{"formula": "scheelite-type RbTcO4", "sg": "I41/a", "case": "(001) surface, 13.1 Å film", "xc": "PBEsol", "mean distance to the nearest neighbour [Å]": 1.911, "distance between the film's outermost nuclei [Å]": 11.68, "shortest distance between two atoms [Å]": 1.706}
{"formula": "In2TeSe", "sg": "R3m", "xc": "r2SCAN+D3(BJ)", "remark": "without LO-TO splitting", "highest zone-center phonon frequency [cm⁻¹]": 214}
{"formula": "(001) FeSi-type chromium monosilicide surface", "case": "6.9 Å thick film", "xc": "PBE", "remark": "doubtful", "density of states within about 0.2 eV of the Fermi level [states/eV per atom]": 0.767, "spin polarisation near the Fermi level [%]": 11.81, "largest spin moment on one atom [μB]": 1.791}
{"formula": "stannite-type CFTSe", "case": "V(Sn)⁰ center, 32-atom supercell, elemental reference states", "xc": "r2SCAN", "formation energy [eV]": 2.12}
{"formula": "W2Se3Te", "sg": "C2/m", "case": "free-standing 2D crystal, layer count 2", "xc": "HSE06@PBE", "electron affinity [eV]": 3.62}
{"formula": "(110) HfZrZn surface", "sg": "I4mm", "case": "11.4 Å thick film", "xc": "PBEsol", "surface energy [J/m²]": 1.86}
{"formula": "Cu6GaSn", "sg": "P-6m2", "case": "Hg(Ga) center, 1 out of 6", "xc": "r2SCAN", "density of states within about 0.4 eV of the Fermi level [states/eV per atom]": 0.272}
{"formula": "rutile MnF2", "sg": "P42/mnm", "case": "S substituting for F, 1 in 16", "xc": "RPBE", "remark": "doubtful", "net spin moment of the cell [μB]": 0.333, "largest spin moment on one atom [μB]": 4.620}
{"formula": "HfWN2", "sg": "P-6m2", "case": "O(N) center, 1 out of 18", "xc": "rev-vdW-DF2", "density of states within about 0.4 eV of the Fermi level [states/eV per atom]": 0.242}
{"formula": "(100) ZrTiSi2 surface", "sg": "Pmn21", "case": "3.7 Å thick film", "xc": "LDA", "density of states within about 0.2 eV of the Fermi level [states/eV per atom]": 0.779}
{"formula": "Hf2ZrCN2", "sg": "P3m1", "case": "Cl(C) center, 1 out of 4", "xc": "r2SCAN", "density of states within about 0.4 eV of the Fermi level [states/eV per atom]": 0.277}
{"formula": "ZnSnBr6", "sg": "R3", "xc": "PBE+D3(BJ)", "calculated smallest direct gap [eV]": 1.957}
{"formula": "hexagonal LaH3O3", "xc": "LDA", "formation energy [eV per atom]": -2.23, "experiment": "formation enthalpy = -1410 kJ/mol, or -2.0877 eV/atom (298.15 K)"}
{"formula": "SnSiO4", "sg": "I41/amd", "case": "Ta substituting for Sn, 16.7% Ta", "xc": "PBEsol", "calculated widest gap near the Fermi level [eV]": 1.925, "calculated gap between filled and empty levels [eV]": 0.000}
{"formula": "(010) Ge3Si2C surface", "sg": "Cm", "case": "5.4 Å thick film", "xc": "r2SCAN", "work function [eV]": 5.05}
{"formula": "NiSi (nickel monosilicide)", "sg": "Pmmn", "case": "(010) surface plane, 11.4 Å thick film", "xc": "vdW-DF-cx", "work function [eV]": 4.81, "experiment": "NiSi (Pnma): work function = 4.84 eV"}
{"formula": "Co3RhAl4", "sg": "Im-3m", "case": "In substituting for Al, 1 in 16", "xc": "PBE", "remark": "doubtful", "density of states within about 0.4 eV of the Fermi level [states/eV per atom]": 0.449}
{"formula": "ZrVAl6", "sg": "P4/mmm", "case": "neutral Zr vacancy, 32-atom cell, from the pure elements", "xc": "PBE", "remark": "doubtful: it includes the strain energy of another functional's geometry", "formation energy [eV]": 1.66}
{"formula": "ZrTi2N3", "sg": "P-3m1", "xc": "revPBE", "density of states within about 0.4 eV of the Fermi level [states/eV per atom]": 0.378}
{"formula": "FeSe (iron(II) selenide)", "sg": "P4/nmm", "case": "free-standing 2D crystal, layer count 3", "xc": "rev-vdW-DF2", "remark": "doubtful", "cleavage energy [J/m²]": 0.39}
{"formula": "Pb2HfTiO6", "sg": "Pm", "xc": "HSE06", "calculated widest gap near the Fermi level [eV]": 3.677, "calculated gap between filled and empty levels [eV]": 3.677}
{"formula": "zinc-blende ZnSe", "sg": "F-43m", "case": "(110) surface, 15.9 Å film", "xc": "PBE+D3", "surface energy [J/m²]": 0.60, "experiment": "surface energy = 0.6 J/m² ((110) face, fracture energy, fracture experiments)"}
{"formula": "(11-20) Ga3AlP3As surface", "sg": "R3m", "case": "9.7 Å thick film", "xc": "PBEsol", "mean distance to the nearest neighbour [Å]": 2.350, "distance between the film's outermost nuclei [Å]": 8.516, "shortest distance between two atoms [Å]": 2.313}
{"formula": "HfSnSSe3", "sg": "P3m1", "case": "As substituting for Se (site 1 of 3), 1 in 12", "xc": "PBE", "remark": "doubtful", "net spin moment of the cell [μB]": 0.204, "largest spin moment on one atom [μB]": 0.059}